{"formula": "Na on top of SiGe(110)", "xc": "DFT-r2SCAN", "energy per unit interface area [J m-2]": 0.270}
{"formula": "Ruddlesden-Popper barium orthostannate", "sg": "No. 139", "xc": "DFT-HSE06", "calculated electronic band gap [eV]": 4.37}
{"formula": "Cu2ZnGeTe4(100) (I-4) with a MgO(100) (Fm-3m) overlayer, lattice match 2", "xc": "r²SCAN+rVV10", "interface separation energy [J m-2]": 0.196, "shortest interatomic distance across the interface [angstrom]": 3.18, "interfacial dipole [eV]": -0.0854}
{"formula": "Fm-3m RbCl(110) on R-3m RbLaO2(10-14)", "xc": "r²SCAN+rVV10", "interface separation energy [J m-2]": 0.332, "shortest interatomic distance across the interface [angstrom]": 2.93, "interfacial dipole [eV]": 0.358}
{"formula": "Li2CN2(101) (I4/mmm) with a RbCl(100) (Fm-3m) overlayer", "xc": "r²SCAN+rVV10 with HSE06 band edges", "valence band offset ΔEv (positive if lower in the substrate) [eV]": -2.11, "conduction band offset ΔEc (positive if lower in the substrate) [eV]": -0.733}
{"formula": "CaSe(100) (Fm-3m) with a MnAs(10-10) (P63/mmc) overlayer", "xc": "r²SCAN+rVV10", "remark": "this method failed a lab check: work of separation", "interface separation energy [J m-2]": 0.405}
{"formula": "RhSi on top of ZnS(001)", "xc": "DFT-r2SCAN", "energy per unit interface area [J m-2]": 1.67}
{"formula": "Be2OsNi2Pa", "sg": "No. 65", "case": "(131) face, without spin polarization", "xc": "DFT-r2SCAN", "surface formation energy [J m-2]": 2.33}
{"formula": "InGaO3(10-12) (P63/mmc) with a CoF2(110) (P42/mnm) overlayer", "xc": "r²SCAN+rVV10 with HSE06 band edges", "valence band offset ΔEv (positive if lower in the substrate) [eV]": 1.25, "conduction band offset ΔEc (positive if lower in the substrate) [eV]": 2.92}
{"formula": "InSe on PdSe2", "xc": "r²SCAN+rVV10", "interlayer binding energy [meV/Å^2]": 13.0, "interlayer distance d [angstrom]": 3.31, "interfacial dipole [eV]": -0.0409}
{"formula": "SiSe2(010) (Ibam) with a TiN(100) (Fm-3m) overlayer", "xc": "r²SCAN+rVV10", "shortest interatomic distance across the interface [angstrom]": 2.87, "interfacial dipole [eV]": -1.07}
{"formula": "Ba5Nb4O15(0001) (P-3m1) with a SrCl2(111) (Fm-3m) overlayer", "xc": "r²SCAN+rVV10", "interface separation energy [J m-2]": 0.232, "shortest interatomic distance across the interface [angstrom]": 3.26, "interfacial dipole [eV]": 0.282}